Sc2In (P63/mmc) was studied in PBEsol, where its ρ × λ parallel to the c axis equals 8.316 10⁻¹⁶ Ω m².